DFT results

orthorhombic SiAs2 (space group Pbam, No. 55), freestanding sheet, N = 2 layers / HSE06+D3 / cleaving energy 0.3 J m-2